1. Al2ZnMgBa in Imm2, no. 44: r2SCAN K_0 46 GPa
2. Eu2AtBr3 in P63mc, no. 186: r2SCAN+rVV10 spontaneous magnetization 0.72 T
3. Ni3Y2Ge in P63/mmc, no. 194: r2SCAN electron occupation of the 4d subshell per yttrium atom 2.3, occupied Y 4d band center relative to the Fermi level -2.51 eV, electron occupation of the 3d subshell per nickel atom 8.8, occupied Ni 3d band center relative to the Fermi level -1.94 eV, electron occupation of the 4s subshell per germanium atom 1.4, occupied Ge 4s band center relative to the Fermi level -9.39 eV
4. TiCu2Se3 in C2/m, no. 12: r2SCAN Pugh ratio (K/G) 1.91, longitudinal sound velocity 4.02 km/s, transverse sound velocity 2.23 km/s, Debye velocity 2.48 km/s, Debye temperature T_D 274 K, minimum lattice thermal conductivity 0.65 W/mK
5. Sn4SiS6 in Cc, no. 9: r2SCAN+rVV10 Si-site V_zz -1.76 ×10²¹ V/m², η of the EFG at Si 0.19
6. Zn8AuRh2 in C2/m, no. 12: r2SCAN average volume of rhodium atoms by Bader partitioning 17.5 Å^3, average volume of gold atoms by Bader partitioning 21.0 Å^3, average volume of zinc atoms by Bader partitioning 12.5 Å^3
7. Cu3B7O13Cl in F-43c, no. 219: r2SCAN+U max. atomic-sphere spin moment m_s 0.77 μ_B, splitting between spin-up and spin-down bands averaged over the top 1 eV of filled states 0.004 eV, average spin splitting in the lowest 1 eV of unoccupied states 0.00 eV, relative energy of the lowest-lying non-altermagnetic spin structure (lowest altermagnet taken as zero) 1.7 meV per magnetic atom
8. Mn4CoIrSi2 in P-4m2: r2SCAN nearest-neighbour bond length d(Co–Si) 2.43 Å, nearest-neighbour bond length d(Mn–Si) 2.43 Å, shortest Mn–Mn bond length 2.44 Å, nearest-neighbour bond length d(Mn–Ir) 2.56 Å
9. C13H24ClNO in P-1, no. 2: r2SCAN+rVV10 electron density-of-states effective mass 11 m_0, effective density of states for electrons at T = 300 K 9.4e+20 cm⁻³, energy separation between the two lowest conduction bands 0.12 eV, valence-band density-of-states effective mass 21 m_0, N_v at 300 K 2.4e+21 cm⁻³, ΔE(VB1–VB2) 0.01 eV
10. BiCoSeO6 in P-31c: r2SCAN+U electron density-of-states effective mass 2.9 m_0, effective density of states for electrons at T = 300 K 1.2e+20 cm⁻³, energy separation between the two lowest conduction bands 0.45 eV, hole effective mass m_h* 1.4 m_0, valence-band density-of-states effective mass 1.9 m_0, N_v at 300 K 6.6e+19 cm⁻³
11. NbZr2Ge6 in C222, no. 21: r2SCAN average volume of zirconium atoms by Bader partitioning 14.2 Å^3, average volume of niobium atoms by Bader partitioning 15.6 Å^3, average volume of germanium atoms by Bader partitioning 18.8 Å^3
12. NbSe4 in P4/mcc, no. 124: r2SCAN formation energy -0.60 eV atom⁻¹
13. BePt in Pm-3m, no. 221: r2SCAN reflectivity for light of wavelength 450 nm 46 %, reflectivity for light of wavelength 550 nm 51 %, reflectivity for light of wavelength 633 nm 54 %, reflectivity for light of wavelength 650 nm 55 %
14. C15H12N2O2 in P-1, no. 2: r2SCAN+rVV10 formation energy -0.13 eV atom⁻¹
15. PtAg4 in C2/m: r2SCAN electron occupation of the 5d subshell per platinum atom 9.3, occupied Pt 5d band center relative to the Fermi level -2.38 eV, electron occupation of the 4d subshell per silver atom 9.9, occupied Ag 4d band center relative to the Fermi level -4.67 eV
16. Mn2Sc in Cmcm, no. 63: r2SCAN average volume of scandium atoms by Bader partitioning 12.2 Å^3, average volume of manganese atoms by Bader partitioning 19.0 Å^3